Task: estimate the r2SCAN50 result for Cl6 Cs2 Ti1 Tl1 in R-3.
Answer: calculated HOMO-LUMO gap 6.771 eV and largest atomic spin magnetic moment 0.904 μ_B

Q: What does EAM (force field) give for Ag1 Cu4 Ni1 in P-3m1?
A: The second-order elastic constant C44 is 25.14 GPa, the Poisson's ratio from the Hill-averaged bulk and shear moduli is 0.385, the longitudinal sound velocity vl (polycrystalline) is 4.160 km/s, the transverse elastic wave velocity in the polycrystal is 1.796 km/s and the θD from the mean sound velocity is 257.9 K.

Task: estimate the r2SCAN+rVV10 result for a neutral Al vacancy (site 2 of 3) in TiCo6Al5 in Cmmm (36-atom cell).
Answer: density of electronic states g(E) within roughly 0.4 eV on either side of the Fermi level 0.436 states/eV per atom

Task: estimate the HSE06 result for Mn substituting for Fe (site 2 of 2) in CaFe2BiO6 in R3 (25% Mn).
Answer: net spin magnetization integrated over the cell 17 μ_B and largest atomic spin magnetic moment 4.037 μ_B

Task: estimate the PET-OMat-S (machine-learned potential) result for neutral Vac_Mn in Fe3 Mn1 Ni4 in P2/m (32-atom supercell, elemental reference states).
Answer: formation enthalpy 1.42 eV

Task: estimate the PBEsol+DMFT result for Pt_Ni (next to 6 Fe, 4 Mn and 4 Ni) in Fe3 Mn1 Ni2 in P4mm (Pt doping level: 25%).
Answer: largest screened d-shell local moment in the paramagnetic phase 3.303 μ_B and maximum short-time (τ = 0) d-shell moment 3.526 μ_B

Task: estimate the vdW-DF2 result for a (110) film of Ag1 W6 (~8 Å thick ({521} of the parent cubic lattice)).
Answer: density of electronic states g(E) within roughly 0.2 eV on either side of the Fermi level 0.885 states/eV per atom

Task: estimate the PBEsol result for Pt_Ag (next to 5 Ag, 4 Sc and 1 Ti) in Ag4 Sc1 Ti1 in P4/mmm (substitution level 1/16).
Answer: density of electronic states g(E) within roughly 0.4 eV on either side of the Fermi level 0.517 states/eV per atom, DOS spin polarization near EF 13.10 %, net spin magnetization integrated over the cell 2.287 μ_B and largest atomic spin magnetic moment 0.474 μ_B

Task: estimate the PBEsol result for Cu1 Hf1 In1 Pt1 in F-43m.
Answer: lowest optical-branch frequency at the BZ center (negative for an imaginary mode) 96.49 1/cm

Q: What does PBEsol give for Cs2 Ge1 Se4 Sn1 Sr1 in Cm (remark: doubtful)?
A: The hole conductivity effective mass (directional harmonic mean) is 0.479 m_e.

Q: What does PET-OMat-S (machine-learned potential) give for Au3 Zn8 in C2/m?
A: The modulus of rigidity (Hill average) is 17.01 GPa, the VRH-averaged elastic modulus E is 48.07 GPa, the highest zone-center phonon frequency of the computed cell is 164.3 1/cm, the Poisson's ratio from the Hill-averaged bulk and shear moduli is 0.413, the longitudinal sound velocity vl (polycrystalline) is 3.259 km/s and the transverse elastic wave velocity in the polycrystal is 1.254 km/s.

Task: estimate the vdW-DF3-opt1 result for Ag4 Al1 Cu3 in R3m.
Answer: density of electronic states g(E) within roughly 0.4 eV on either side of the Fermi level 0.288 states/eV per atom

Q: What does PBEsol give for Ag_Ir in Cu1 Ir4 in I4/m (Ag doping level: 25%)?
A: The density of electronic states g(E) within roughly 0.4 eV on either side of the Fermi level is 0.981 states/eV per atom.

Q: What does PBEsol give for the (110) surface of Ni2AgCuIn8 in P422 (13.9 Å film)?
A: The specific surface energy is 0.75 J m⁻².

Q: What does r²SCAN give for Al3 Ga1 Ni3 in R-3m?
A: The formation energy from the elements is -0.52 eV/atom.

Q: What does PBEsol give for Hf4V4Si3Ge in Amm2 (remark: doubtful: it relaxed to a cell whose proportions differ from the given one's by over 8%)?
A: The formation energy from the elements is -0.74 eV/atom.

Task: estimate the r²SCAN result for neutral Vac_Sb in Au5 Sb1 Si1 in P4/mmm (supercell of 28 atoms).
Answer: average nearest-neighbor outward relaxation at the defect site -0.120 angstrom and largest host-atom relaxation distance 0.244 angstrom

Q: What does r²SCAN give for the (11-20) surface of CuZnTe2 in P3m1 (6.2 Å film)?
A: The E_vac − EF is 5.47 eV.

Task: estimate the r²SCAN result for the Al1 Cd1 Cu1 Te3(010) surface in Cm (d_slab = 8.7 Å).
Answer: conduction band minimum below the vacuum level 3.55 eV

Q: What does PBEsol give for Al1 V8 in C2/m?
A: The calculated electronic band gap is 0.00 eV.

Task: estimate the HSE06 result for Co2 Ni5 Pd2 in C2/m (remark: doubtful: it relaxed to a cell whose proportions differ from the given one's by over 8%).
Answer: formation energy from the elements -0.21 eV/atom

Task: estimate the AM05 result for C1 N3 Nb3 Ti1 in Pm-3m.
Answer: density of electronic states g(E) within roughly 0.4 eV on either side of the Fermi level 0.466 states/eV per atom

Q: What does PBEsol give for the Bi1 Ni1 Sn6(110) surface in C2/m (d_slab = 17.1 Å)?
A: The E_vac − EF is 4.21 eV.

Task: estimate the PBEsol result for neutral Ta_Cu in Cu1 Ta3 in Pm-3n (32-atom cell, Ta-rich growth conditions).
Answer: formation enthalpy -0.27 eV